DFT results

Within PBEsol, tetragonal ordered Sc0.5In0.5N (P4/nmm, No. 129) is found to have a C13 of 130.4 GPa, a C33 of 317.7 GPa, a C44 of 134.8 GPa, a Voigt-Reuss-Hill Poisson ratio ν_VRH of 0.240, an aggregate compressional wave velocity V_P of 7.384 km s⁻¹ and an aggregate shear-wave velocity V_S of 4.317 km s⁻¹.

niccolite (nickel arsenide) (under 8 GPa pressure) was studied in PBEsol, where its C13 equals 142.3 GPa, its C33 equals 291.2 GPa, its C44 equals 81.54 GPa, its Voigt-Reuss-Hill Poisson ratio ν_VRH equals 0.359, its aggregate compressional wave velocity V_P equals 5.687 km s⁻¹ and its aggregate shear-wave velocity V_S equals 2.664 km s⁻¹.

Within PBEsol, MoCoRhCu (I-4m2) is found to have a C13 of 202.1 GPa, a C33 of 343.9 GPa, a C44 of 131.6 GPa, a direction-averaged Drude plasma frequency of 4.576 eV, a bare in-plane plasma frequency ω_p,ab of 5.128 eV and a c-axis Drude plasma frequency of 3.198 eV.

B2NP (P3m1) was studied in GFN1-xTB (tight binding), where its C13 equals 80.12 GPa, its C33 equals 621.4 GPa, its C44 equals 149.1 GPa, its Voigt-Reuss-Hill Poisson ratio ν_VRH equals 0.184, its empirical-model Hv equals 26.31 GPa and its aggregate compressional wave velocity V_P equals 12.08 km s⁻¹.

Within PBEsol, NiAs-type PtSn (P63/mmc, No. 194) (under 2 GPa pressure) is found to have a C13 of 104.6 GPa, a C33 of 322.4 GPa, a C44 of 69.16 GPa, a Voigt-Reuss-Hill Poisson ratio ν_VRH of 0.361, an aggregate compressional wave velocity V_P of 4.106 km s⁻¹ and an aggregate shear-wave velocity V_S of 1.916 km s⁻¹.

Within PBEsol, L10 AuCu (P4/mmm, No. 123) (under 3 GPa pressure) is found to have a C13 of 178.1 GPa, a C33 of 195.7 GPa, a C44 of 81.86 GPa, a Voigt-Reuss-Hill Poisson ratio ν_VRH of 0.399, an aggregate compressional wave velocity V_P of 3.948 km s⁻¹ and an aggregate shear-wave velocity V_S of 1.621 km s⁻¹.

tetragonal NbIr2Al (P4/mmm, No. 123) was studied in PBEsol, where its C13 equals 197.7 GPa, its C33 equals 403.5 GPa, its C44 equals 162.3 GPa, its Voigt-Reuss-Hill Poisson ratio ν_VRH equals 0.279, its aggregate compressional wave velocity V_P equals 5.605 km s⁻¹ and its aggregate shear-wave velocity V_S equals 3.101 km s⁻¹.

Within PBEsol, chalcopyrite Ga0.5Al0.5N is found to have a C13 of 152.6 GPa, a C33 of 280.8 GPa, a C44 of 165.5 GPa, a Voigt-Reuss-Hill Poisson ratio ν_VRH of 0.258, an empirical-model Hv of 16.97 GPa and an aggregate compressional wave velocity V_P of 8.523 km s⁻¹.